Simulation summary

Task: estimate the PBEsol on r²SCAN+rVV10 geometries result for a shorted capacitor of polar (Pca21) Hf0.5Zr0.5O2 (001) between W(110) electrodes (8 cation planes thick, ordered alloy, bcc W strained to fit the film, abrupt single-domain model, polarization counted from cubic fluorite, with 1 O removed for each outermost cation at its top interface, at the top electrode) (remark: the same calculation in r2SCAN+rVV10 missed its lab check; includes any change in the interface's bonding).
Answer: Δφ_Bn on switching P from pointing toward the electrode to pointing away from it 0.89 eV